Computed values

HSE06 run on VGaO4 (Cmcm, #63), wavelength: 193 finished: 193 nm refractive index calculated with the HSE06 hybrid functional = 2.46, optical birefringence at a wavelength of 193 nm based on the HSE06 electronic structure = 0.159